Calculated properties

At the r²SCAN level, NbW2Ta (space group P2/m) (-2.4% biaxial strain in the (001) plane) shows a volume of 17 Å³/atom. At the GGA-PBEsol level, hexagonal N3RuTa2 (space group P-62m) shows a volume of 11 Å³/atom. According to r²SCAN, tetragonal Cd2HgS3 (space group I-4m2) (+2% biaxial strain in the (001) plane) has a volume of 26 Å³/atom. At the GGA-PBE level, monoclinic F3In4N3 (space group C2) shows a volume of 15 Å³/atom. At the PET-OMat-S (machine-learned potential) level, MgB2ZrO6 (space group R-3) (-1.5% biaxial strain in the (0001) plane) shows an energy relative to the unstrained cell of 4.816 meV/atom and a mean in-plane stress, positive in tension of -4.936 GPa. According to rVV10, Sn3PtTe8 (space group P-3m1) has a density of states within about 0.4 eV of the Fermi level of 0.588 states/eV per atom. According to SevenNet-l3i5 (machine-learned potential), orthorhombic Cs2NbO6Ta (space group Pmm2) has a bulk modulus of 66 GPa. At the PET-OMat-S (machine-learned potential) level, TaSi3C4 (space group Cm) (+1.5% biaxial strain in the (100) plane) shows a volume of 11 Å³/atom. According to vdW-DF-cx, trigonal AlO3Y (space group P3m1) (at 4 GPa) (remark: without LO-TO splitting) has a highest zone-center phonon of 697 cm-1. According to GGA-PBEsol, Sc2InAlN4 (space group P2/m) has a shortest distance from Al to its first shell of neighbours of 2.130 Å and a longest distance from Al to its first shell of neighbours of 2.173 Å. According to DFT-LDA, a nanosheet of Ga2SeTe2 (on the lattice of Sb2SeTe2) has a density of states within about 0.2 eV of the Fermi level of 0.680 states/eV per atom. According to HSE06@PBE, a nanosheet of Mo2S3Se has a calculated band gap of 2.1 eV. According to PBE+U, Eu4PdZn12 (space group Im-3m) has a formation energy of -0.2 eV/atom. At the HSE level, orthorhombic Nb2O8ScV (space group C222) (on the lattice of ScAlNb2O8) shows a magnetic moment of 0.2 μB/atom. At the MACE-MPA-0 (machine-learned potential) level, monoclinic AlAsBi3Ga2In (space group Cm) shows a bulk modulus of 41 GPa. According to SevenNet-l3i5 (machine-learned potential), cubic Cs3Bi (cesium bismuthide) (space group Fm-3m) (at 2 GPa) has a shear modulus (Hill average) of 5.78 GPa, a Young's modulus (Hill average) of 15.19 GPa, an elastic constant C11 of 15.45 GPa, an elastic constant C12 of 12.77 GPa, an elastic constant C44 of 13.51 GPa and a Poisson's ratio (Hill average) of 0.315. According to GGA-PBE, orthorhombic Hf2Si4TaTi (space group Pmmm) has a volume of 17 Å³/atom. At the r²SCAN level, a nanosheet of C (carbon) (+2% uniaxial strain in its plane, at right angles to a shortest lattice vector, other dimensions held) (remark: doubtful: the k-mesh, or the interpolation on it, may be too coarse) shows an energy relative to the unstrained cell of 9.655 meV/atom and a uniaxial stress, positive in tension of 6.791 N/m. At the r²SCAN level, orthorhombic N5Nb2Ta3 (space group Amm2) (-1% biaxial strain in the (001) plane) shows a volume of 11 Å³/atom. At the GGA-PBE level, rock-salt NaF (space group Fm-3m) shows a calculated smallest direct gap of 6.715 eV. Experimentally, it has a band gap of 11.5 eV (approximate). At the rev-vdW-DF2 level, hexagonal BP (boron phosphide) (space group P-6m2) shows a formation energy of 0.0 eV/atom. Measurements on BP (cubic, F-43m) find a formation enthalpy of -115.5 kJ/mol (298 K). At the GFN1-xTB (tight binding) level, orthorhombic PtRu11 (space group Pmm2) shows a volume of 14 Å³/atom. At the r²SCAN level, hexagonal Cl6LaY (space group P-6) (+1% biaxial strain in the (0001) plane) shows a lattice constant a of 7.538 Å, a lattice constant c of 4.162 Å, a density of 3.572 g/cm³, a mean distance to the nearest neighbour of 2.865 Å, a shortest distance from Cl to its first shell of neighbours of 2.822 Å and a longest distance from Cl to its first shell of neighbours of 3.465 Å. At the GGA-PBEsol level, monoclinic AsNb2P (space group Cm) (+2% uniaxial strain along [001]) shows a longest distance from As to its first shell of neighbours of 2.627 Å and a mean transverse strain of -0.659 %.